At the DFT-PBEsol level, half-Heusler PtScSn shows a density of electronic states g(E) within roughly 0.2 eV on either side of the Fermi level of 0.898 states/eV per atom, an average band velocity magnitude at E_F of 3.514 10⁵ m/s, an isotropic shear modulus μ (Hill approximation) of 42.28 GPa, a Young's modulus E in the Hill approximation of 113.5 GPa, an elastic stiffness constant C11 of 179.0 GPa and an elastic stiffness constant C12 of 90.16 GPa. According to DFT-PBEsol, GaHf2Ni in P4/mmm has a density of electronic states g(E) within roughly 0.2 eV on either side of the Fermi level of 0.841 states/eV per atom, an average band velocity magnitude at E_F of 3.191 10⁵ m/s, an isotropic shear modulus μ (Hill approximation) of 46.54 GPa, a Young's modulus E in the Hill approximation of 125.6 GPa, an elastic stiffness constant C11 of 181.3 GPa and an elastic stiffness constant C12 of 109.7 GPa.